Calculations on a neutral N_i center in Ta2CN [P-6m2] (supercell size: 32 atoms, reference: pure elements) with r2SCAN meta-GGA yield a ΔE_f of -0.55 eV. With DFT (PBEsol), we obtain for BaPtPdAl2 [Cmme] (remark: doubtful: it relaxed to a cell whose proportions differ from the given one's by over 8%) a minimum optical phonon frequency ω_min at the Γ point (imaginary modes negative) of 59.45 cm^-1. Calculations on an As_Te center (next to 4 Hg) in ordered Cd0.2Hg0.8Te [I-4] (site fraction 1/15) with DFT (PBEsol) yield an energy of substitution of 0.91 eV. With DFT (PBEsol), we obtain for CoPdNi4 [Cmmm] a longitudinal acoustic velocity (polycrystalline average) of 6.060 km/s, a shear sound speed (polycrystalline) of 3.251 km/s and a θ_D from elastic constants of 483.5 K. Calculations on BaCa2As2O8 [R-3] with SCAN+rVV10 yield a calculated largest E_g near the Fermi energy of 4.557 eV and a calculated highest occupied to lowest unoccupied eigenvalue gap of 4.557 eV. Calculations on Pd2Au3In8 [Cmmm] with N12 yield a density of states within about 0.4 eV of the Fermi energy of 0.363 states/eV per atom. With DFT-LDA, we obtain for Hg4Se3S [Pm] a hole eff. mass (directional harmonic avg.) of 0.677 mₑ. Calculations on La2FeZnC [P4/mmm] with HSEsol yield a density of states within about 0.4 eV of the Fermi energy of 0.429 states/eV per atom, a shear modulus (VRH average) of 50.00 GPa, a VRH-averaged elastic modulus E of 128.3 GPa, a stiffness matrix element C11 of 204.0 GPa, a stiffness matrix element C12 of 29.05 GPa and a stiffness matrix element C13 of 30.76 GPa. With PET-MAD-S 1.6 (machine-learned potential), we obtain for a Zr_Nb center (15-fold site) in Nb6Zn7 [R-3m] (site fraction 1/24) an energy of substitution of -0.26 eV. Calculations on an In_Ge center (9-fold site) in CuCo2Ge2 [P2/c] (site fraction 1/12) with r2SCAN meta-GGA yield a lattice constant a of 3.808 angstrom, a lattice constant b of 6.718 angstrom, a cell length c of 5.000 angstrom, a mean dopant–neighbour distance over the 9 closest atoms of 2.611 angstrom and a volumetric strain based on volume per atom of 1.655 %. With MACE-MPA-0 (machine-learned potential), we obtain for Ti5V3O16 [P1] a shear sound speed (polycrystalline) of 4.124 km/s and a θ_D from elastic constants of 618.4 K. With HISS, we obtain for MgCdZnSe3 [P3m1] a calculated minimum direct energy gap of 2.450 eV and a hole eff. mass (directional harmonic avg.) of 0.409 mₑ. Calculations on the AgInBi(100) surface [Immm] (slab thickness = 8.3 Å) with HSE03 yield a vacuum work function of 4.10 eV. Calculations on a Pb_Ag center in AgHg2GaS4 [I-42m] (site fraction 1/4) with DFT (PBEsol) yield an energy of substitution of 0.58 eV. With r²SCAN+D3(BJ)-ATM+SOC, we obtain for Se substituting for Hg in Cu2HgSiS4 [Pmn21] (1 in 4) (remark: doubtful: it includes the strain energy of another functional's geometry) an energy of substitution of 2.20 eV. With HSE06 hybrid DFT, we obtain for the (110) surface of TaMo [Pmmm] (11.7 Å film) a calculated band gap of 0.00 eV. Calculations on cubic spinel Zn2GeO4 with SevenNet-l3i5 (machine-learned potential) yield an E_form of -1.49 eV atom⁻¹. Calculations on a neutral As_Al center (site 2 of 2) in AlBAs2 [R3m] (supercell of 72 atoms) with HSE12s+SOC yield a calculated largest E_g near the Fermi energy of 0.943 eV and a calculated highest occupied to lowest unoccupied eigenvalue gap of 0.943 eV. With DFT (PBEsol), we obtain for BaSr2Pd2 [Cmc2_1] an E_form of -0.45 eV atom⁻¹. With DFT-LDA, we obtain for the ordered AlAs0.5Sb0.5(11-20) surface [P3m1] (slab thickness = 6.3 Å) (remark: doubtful: it includes the strain energy of another functional's geometry) a surface energy of 0.70 J m⁻². Calculations on the (110) surface of In3Se2S2 [C2/m] (14.8 Å film) with HSE06 hybrid DFT yield a calculated minimum direct energy gap of 0.855 eV. With r²SCAN+SOC, we obtain for Pb substituting for Mg in BaCaMg [C2/m] (1 in 12) (remark: doubtful: the average over energy may be far from the value at the Fermi level itself, and can even change the other way) a density of states within about 0.4 eV of the Fermi energy of 1.126 states/eV per atom. Calculations on S substituting for B in AlB2-type VB2 [P6/mmm] (1 in 16) with DFT-LDA yield a density of states within about 0.4 eV of the Fermi energy of 0.545 states/eV per atom. Calculations on the Sc5CoAg4(110) surface [P4/mmm] (slab thickness = 9.2 Å) with DFT-LDA yield a density of states within about 0.2 eV of the Fermi energy of 0.951 states/eV per atom and a largest on-site spin moment of 0.002 μB. With AM05, we obtain for the Ti3Ni2(110) surface [P4/mmm] (slab thickness = 6.3 Å) (remark: doubtful: it includes the strain energy of another functional's geometry) a surface energy of 2.08 J m⁻². With r2SCAN meta-GGA, we obtain for Ni3Sn4 [R-3m] a density of states within about 0.4 eV of the Fermi energy of 0.384 states/eV per atom. With WC, we obtain for a neutral O interstitial in La3Cu4P4 [Immm] (33-atom cell) a density of states within about 0.4 eV of the Fermi energy of 0.337 states/eV per atom. With HSEsol, we obtain for the PdTl2Br2Cl4(100) surface [I4/mmm] (slab thickness = 13.9 Å) an ionization energy of 7.68 eV. Calculations on AgBrCl [P21/m] with OFR2 yield a density of states within about 0.2 eV of the Fermi energy of 0.755 states/eV per atom. Calculations on the (311) surface of MoO2 [Fm-3m] (8.9 Å film) with r²SCAN+D3(BJ)-ATM yield a largest on-site spin moment of 1.426 μB. With HSE12, we obtain for an In_Al center (10-fold site) in NiAl2 [I4/mmm] (site fraction 1/20) a density of states within about 0.4 eV of the Fermi energy of 0.278 states/eV per atom. With DFT (PBEsol), we obtain for MoGaO3 [C2/c] (remark: not the ground state) an E_form of -1.47 eV atom⁻¹.